amorphous 1:1:4 indium-gallium-zinc oxide, O atom (bonded to 1 In, 1 Ga and 2 Zn; 2.90 Å from the defect) at interstitial H (charge +1; as a hydroxyl; nearest metals Zn at 2.3 Å, Ga at 2.5 Å, Zn at 2.5 Å, In at 2.6 Å and Zn at 2.9 Å) / LAK on r2SCAN geometries (remark: such values missed their lab check; a learned potential made the glass; includes a lasting rearrangement of the glass) / ¹⁷O quadrupole coupling C_Q (eQV_zz/h): -3.16 MHz
a-InGaZnO₄ obtained at a quenching rate of 270 K ps⁻¹, O atom (bonded to 1 In and 2 Ga at 1.86 to 2.14 Å), pristine, quenched model 2 / HSE06 on r2SCAN geometries (remark: such values missed their lab check; a learned potential made the glass) / ¹⁷O quadrupole coupling C_Q (eQV_zz/h): 5.41 MHz
amorphous 1:3:2 indium-gallium-zinc oxide, O atom (bonded to 2 Ga and 1 Zn; 3.49 Å from the defect) at interstitial H (charge +1; as a hydroxyl; nearest metals Zn at 2.5 Å, In at 2.5 Å, Ga at 2.5 Å, Zn at 2.6 Å and In at 2.7 Å) / LAK on r2SCAN geometries (remark: such values missed their lab check; a learned potential made the glass) / ¹⁷O quadrupole coupling C_Q (eQV_zz/h): 3.21 MHz
amorphous 4:1:1 indium-gallium-zinc oxide, O atom (bonded to 2 In and 1 Zn at 1.92 to 2.04 Å), pristine, quenched model 2 / LAK on r2SCAN geometries (remark: such values missed their lab check; a learned potential made the glass) / ¹⁷O quadrupole coupling C_Q (eQV_zz/h): 4.37 MHz